LiCa$_{3}$SbO$_{6}$ in R$\bar{3}$c, rhombohedral by HLE16 => calculated largest eigenvalue gap in the neighborhood of the Fermi level 4.365 eV, calculated energy of the lowest unoccupied state relative to the highest occupied state 4.365 eV
LaSn in Cmcm, orthorhombic, (001) face, 8.8 Å thin film by r2SCAN => mean nearest-neighbor separation 3.102 Å, geometric slab thickness excluding atomic radii 6.815 Å, minimum atomic pair distance r$_{min}$ 2.903 Å